Relaxed structures from a DFT study of Al on Ti's site next to Mg on Ti's site in TiO2 (P42/mnm)

They can include metastable forms, forms that only their symmetry keeps from distorting, and reference structures, such as a clean host or a free molecule. Many lattices were held, and may come from another functional. Learned potentials proposed many of the starting structures, and made any amorphous part.

A supercell with the defect (1 Al, 1 Mg, 96 O and 46 Ti atoms, charge -3), relaxed in r2SCAN:
144
Lattice="0 9.1924 8.8595 9.1924 0 -8.8595 0 9.1924 -8.8595" pbc="T T T"
O 7.759 7.759 -14.764
Mg 9.191 9.192 -14.81
O 5.489 8.294 -13.285
Ti 6.936 11.463 -13.297
O 8.264 10.123 -13.216
Ti 9.191 9.192 -11.89
O 7.786 7.787 -11.807
Ti 4.602 9.202 -11.813
O 5.977 10.598 -11.8
O 7.786 12.409 -11.797
Ti 9.185 13.784 -11.813
Ti 6.889 6.89 -10.364
O 8.298 5.499 -10.341
O 5.498 8.297 -10.34
O 3.696 10.085 -10.336
O 8.287 10.097 -10.32
Ti 6.882 11.494 -10.333
O 5.497 12.888 -10.332
O 8.3 14.689 -10.336
O 7.788 3.218 -8.881
Ti 9.179 4.589 -8.862
O 6.002 6.002 -8.86
O 3.217 7.785 -8.88
O 7.792 7.793 -8.854
Ti 4.583 9.174 -8.862
O 5.991 10.589 -8.854
O 7.794 12.392 -8.854
Ti 4.598 4.595 -8.82
O 8.282 0.912 -7.519
O 0.911 8.279 -7.518
Ti 7.02 2.178 -7.394
O 5.49 3.703 -7.384
O 3.702 5.488 -7.385
O 8.294 5.495 -7.38
Ti 6.899 6.899 -7.391
Ti 2.172 7.012 -7.394
O 5.493 8.292 -7.379
O 3.695 10.081 -7.39
O 8.289 10.094 -7.376
Ti 2.243 11.436 -7.385
Ti 6.902 11.476 -7.384
O 5.496 12.888 -7.387
O 8.303 14.687 -7.39
Ti 6.949 16.14 -7.385
Ti 4.594 4.596 -5.955
O 6.01 1.381 -5.904
O 3.191 3.191 -5.904
O 7.813 3.185 -5.905
O 1.379 6.007 -5.903
O 6.001 6.001 -5.905
O 3.183 7.811 -5.905
O 7.793 7.794 -5.906
Ti 4.589 9.188 -5.909
Ti 9.19 9.193 -5.891
O 1.432 10.624 -5.905
O 5.989 10.589 -5.906
O 3.204 12.396 -5.913
O 7.794 12.394 -5.906
Ti 4.593 13.787 -5.909
O 5.989 15.18 -5.914
Ti 2.291 11.483 -4.471
Ti 6.898 16.09 -4.474
O 3.702 0.901 -4.435
Ti 2.305 2.305 -4.418
O 0.9 3.701 -4.434
O 5.497 3.697 -4.425
O 3.697 5.496 -4.426
O 8.292 5.491 -4.435
Ti 2.262 6.931 -4.437
Ti 6.885 6.885 -4.421
O 0.929 8.263 -4.356
O 5.49 8.291 -4.435
O 3.702 10.09 -4.426
O 8.293 10.092 -4.426
Ti 6.878 11.507 -4.426
O 0.898 12.895 -4.426
O 5.499 12.884 -4.431
O 3.694 14.693 -4.432
O 8.293 14.68 -4.426
Ti 2.323 16.075 -4.426
O 3.194 3.194 -2.951
Ti 0.007 4.6 -2.953
Ti 4.597 4.597 -3.007
O 5.999 5.999 -2.951
O 7.795 7.793 -2.962
Ti 4.591 9.182 -2.954
O 5.999 10.583 -2.958
O 7.801 12.386 -2.958
O 1.392 15.19 -2.96
O 3.195 16.993 -2.957
O 1.406 5.976 -2.939
O 3.216 7.786 -2.939
O 1.405 10.597 -2.947
O 3.199 12.391 -2.949
Ti 4.598 13.786 -2.896
O 5.993 15.185 -2.949
O 0.894 3.696 -1.476
O 3.695 5.497 -1.472
Ti 2.302 6.886 -1.473
O 0.904 8.287 -1.46
O 5.498 8.3 -1.476
O 3.694 10.087 -1.481
O 8.304 10.082 -1.454
Ti 6.939 11.442 -1.476
Ti 2.304 11.496 -1.503
O 0.895 12.885 -1.481
O 5.498 12.886 -1.483
O 3.693 14.689 -1.484
Ti 2.252 16.122 -1.476
O 0.89 17.493 -1.453
Ti 2.288 2.289 -1.444
Ti 6.912 6.911 -1.448
O 1.382 1.381 -0.015
O 3.19 3.191 -0.006
Ti 4.599 4.601 -0.012
O 1.398 5.993 0.006
O 6.004 6.003 -0.008
O 3.201 7.795 0.005
O 7.812 7.811 -0.015
Ti 0 9.193 -0.044
Ti 4.604 9.204 -0.003
O 1.4 10.591 0.005
O 5.976 10.597 -0.02
O 3.19 12.382 0
Ti 0.008 13.789 -0.003
O 1.404 15.165 -0.021
O 0.89 3.697 1.469
O 3.697 5.498 1.472
Ti 2.287 6.911 1.475
O 0.903 8.291 1.483
O 5.497 8.303 1.469
O 3.699 10.091 1.48
Ti 2.293 11.485 1.47
O 0.898 12.889 1.48
Ti 0.004 4.597 2.951
O 1.399 5.991 2.953
O 3.204 7.796 2.953
Ti 4.608 9.201 2.951
O 1.399 10.591 2.954
Ti 0.001 13.792 2.951
O 0.901 8.293 4.434
Ti 0.005 9.191 5.938
O 1.4 10.591 5.899
Al 0.001 9.192 8.851
